First-principles data

| Formula | Space group | Functional | Mean atomic volume [Å³ per atom] |
|---|---|---|---|
| Na2CeVF8 | P2/m | r²SCAN+U | 13.4 |
| La2Pt | C2/m | r2SCAN | 30.8 |